DFT results

crystal, symmetry, case, method, result
C15 ZrMo2, Fd-3m, -, r2SCAN, density of states within about 0.4 eV of the Fermi level 0.548 states/eV per atom
Mo1 S6 W2, Cm, "2D slab, 1-layer", HSE06@PBE, calculated band gap 2.44 eV